With LDA, we obtain for a parallel bilayer of WSi2N4 in AbBcBbA AbBcBbA stacking (sites lettered from the bottom, anions in capitals) (remark: not checked against measurements) an energy relative to AbBcBbA BcCaCcB stacking of 41.84 meV per unit cell and a van der Waals gap (distance between facing atomic planes) of 3.636 angstrom. With rev-vdW-DF2, we obtain for Al/Ir-terminated IrAl(110) with adsorbed Al(CH2CHCH2)(CH3) (remark: this method missed its lab check) a formation energy relative to Al(s), CH4(g) and H2(g) of 1.20 eV. Calculations on the reaction SiH2Cl2* → SiH2Cl* + Cl* on Si-terminated C54-TiSi2(111) precovered with 8.8 Si per nm² (1.36 nm² cell) with optB88-vdW//rev-vdW-DF2 (remark: the same calculation in rev-vdW-DF2 missed its lab check on clean surfaces' barriers) yield an ETS − EIS, with the adsorbed reactant as initial state of 0.89 eV, an activation energy of the reverse reaction from the separately adsorbed products of 1.25 eV and an energy of the activated complex relative to the reactant in the gas phase of 0.44 eV. With rev-vdW-DF2, we obtain for CH adsorbed on B-precovered Rh(111) with 23.8 B atoms per nm² (1.01 nm² cell) (remark: this method missed its lab check on clean surfaces; the surface itself rearranges; the layer rearranges into a lower form than its reference) a formation energy referenced to gas-phase CH4 and H2 of 0.39 eV and a weakening of adsorption relative to the clean surface (positive if weaker) of -0.20 eV. Calculations on the reaction [C2H3O2]* + Ru(EtCp)(NC4H4) → EtCp* + [C2H3O2]Ru(NC4H4) (Ru(EtCp)(NC4H4) = (ethylcyclopentadienyl)(pyrrolyl)ruthenium) at a full inhibitor layer of acetic acid (bound by AcOH + OH* → C2H3O2* + H2O; 3.4 per nm²), less one molecule per cell, on amorphous SiO2 film surface with an areal OH density of 4.1/nm² (1.45 nm² cell) with r2SCAN+rVV10 (remark: not checked against measurements; from a constrained structure, not a true saddle; one patch of a glass that a learned potential made; the slab has a lower form) yield an ETS relative to the separated reactants of 2.46 eV and an activation barrier from the adsorbed state of 3.48 eV. Calculations on a C atom (bonded to H and 2 C, and to Ru of the surface; one of 4 alike) of intact adsorbed CpH on clean RuAl(110) slab (coverage 1.00 per nm²) with r2SCAN ΔSCF on r2SCAN+rVV10 geometries (remark: not checked against measurements) yield a core-level C 1s binding-energy shift (relative to C bonded to H and 2 C in gaseous CpH, 1.35 and 1.50 Å from its heavy neighbours, after adding the adsorbate-free surface's work function) of -1.57 eV, an initial-state part of the C 1s shift (relative to C bonded to H and 2 C in gaseous CpH, 1.35 and 1.50 Å from its heavy neighbours, after adding the adsorbate-free surface's work function) of 1.23 eV and a final-state (screening) part of the C 1s shift (relative to C bonded to H and 2 C in gaseous CpH, 1.35 and 1.50 Å from its heavy neighbours, after adding the adsorbate-free surface's work function) of -2.80 eV. Calculations on the band of the rock of SiH3 bonded to Si (the lower in wavenumber of 2 such; one mode per cell) at the reacting site after the step Si2H6(g) → Si2H5* + H* (at the two atoms of one dimer (bare Si and bare C)) on bare Si(001) slab with the (2×1) reconstruction (2.4 nm² cell) with PBEsol (remark: not checked against measurements; the product may have lower forms; rough, from few k-points) yield a per-cell infrared absorption intensity summed over x and y in the surface plane of 12 km/mol. With rev-vdW-DF2, we obtain for the elementary step CHNH2* + * → CNH2* + H* on Mo(110) (remark: not checked against measurements) a reaction energy for separately adsorbed reactants and products of -0.54 eV. With r2SCAN+rVV10//rev-vdW-DF2, we obtain for the reaction Al(CH3)I2* → AlI2* + CH3* on Al-terminated γ-TiAl(110) (remark: this method puts whole depositions too far uphill; the slab's lower magnetic state isn't used) a reaction energy for separately adsorbed reactants and products of 0.21 eV. Calculations on the 180° polarization domain wall on (11-20) in wurtzite-structure AlN (the armchair inversion boundary) with LDA on r2SCAN+rVV10 geometries (remark: not checked against measurements) yield a domain wall formation energy per unit area of 309.5 mJ/m² and a domain-wall motion barrier per unit wall area of 293.6 mJ/m². With r2SCAN+rVV10//rev-vdW-DF2, we obtain for the reaction CH2NH* → CHNH* + H* on Al-terminated Al3Ti(110) (remark: not checked against measurements) a reaction energy for separately adsorbed reactants and products of 0.30 eV. Calculations on loss of one I atom from adsorbed SiBr3I to the surface, forming SiBr3* and I*, on Si-terminated WSi2(112) in the tetragonal phase with RPBE//rev-vdW-DF2 (remark: an adsorbate has partly split; the reactant is unbound in this method, so this means little) yield an ETS − EIS, with the adsorbed reactant as initial state of 0.30 eV.